crystal  system  theory  remark  polar soft-mode frequency ωSM along a [1/cm]  soft-mode wavenumber along b [1/cm]  soft-mode frequency (E ∥ c) [1/cm]  Δε_soft/ε_ion along a  soft-mode fraction of the ionic dielectric tensor component ε_ion,bb  fractional soft-mode contribution to ε_ion along c
Al-doped rutile TiO2 with 2 Al replacing Ti and 1 O vacancy per 16 formula units  lowest arrangement found, stress-free, space group Fmm2, the ideal rutile cell's axes a ≤ b  r2SCAN+rVV10  this method missed its lab check; functionals disagree on whether it's polar; the cell is polar, so this may be a frozen ferroelectric's response; undoped rutile TiO2 comes out much too soft  79  79  34  0.48  0.48  0.84
anatase (TiO2)_8 containing 3 substitutional Hf at Ti positions  SQS, no configurational averaging, zero stress, space group: P2, axes: ideal anatase cell, a ≤ b  r2SCAN+rVV10  this method missed its lab check  36  36  280  0.36  0.36  0.29
PbTiO3 in its perovskite form  biaxially strained (001) film, ε = -2%, space group P4mm, pseudo-cubic frame with a ≤ b  r2SCAN+rVV10  this method missed its lab check; the cell is polar, so this may be a frozen ferroelectric's response; r2SCAN+rVV10 missed a lab check of how strain shifts anatase's soft mode  85  85  148  0.67  0.67  0.61
Y-doped rutile TiO2 with 2 Y replacing Ti and 1 O vacancy per 8 formula units  +2% biaxially strained (110) film, most stable arrangement identified, orthorhombic Imm2, axes as in ideal rutile, taking a ≤ b  DFT-LDA  the same calculation in r2SCAN+rVV10 missed its lab check; for one orientation of the dopants; r2SCAN+rVV10 missed a lab check of how strain shifts anatase's soft mode; undoped rutile TiO2 comes out much too soft  190  190  125  0.66  0.66  0.26